Simulation summary

DFT (r2SCAN) predicts that CdTi2Si (R-3m) has a R(589 nm) of 51.32 %, a RI at 589 nm of 2.805, an extinction coefficient at 589 nm of 2.927, a RI at 193 nm of 1.116 and an extinction coefficient at 193 nm of 2.190.

DFT-LDA predicts that ordered Hf0.5Zr0.5NiGe2 (P4mm) has a density of states within about 0.4 eV of the Fermi energy of 0.628 states/eV per atom.

r2SCAN+D3(BJ) gives Sr2Pd2Ga (Fdd2) a density of states within about 0.4 eV of the Fermi energy of 0.472 states/eV per atom.

DFT (PBEsol) predicts that LiBSe2 (I-42d) has a median optical excitation energy of 5.755 eV.